Computed values

PBEsol predicts that CaZnF4 in P4/mmm, no. 123 has a mixing energy relative to CaF2 and ZnF2 in the Fm-3m structure of 38.11 meV per atom.